{"compound": "H2O(ad) + O(ad) → 2 OH(ad) on (10-15)-oriented Ru", "method": "rev-vdW-DF2", "remark": "not checked against measurements", "reaction energy for separately adsorbed reactants and products [eV]": -0.44}
{"compound": "Mo(110) (clean surface)", "system": "reaction MoOCl4 → MoOCl3* + Cl* at a full inhibitor layer of bis(dimethylamino)dimethylsilane (bound by SiMe2(NMe2)2 → SiC6H17N2* + ½ H2; 2.0 per nm²), less one molecule per cell,, 1.54 nm² cell", "method": "r²SCAN+rVV10", "remark": "not checked against measurements; other bonds change too", "reaction energy with the products still adsorbed, referenced to the separated reactants [eV]": -7.58}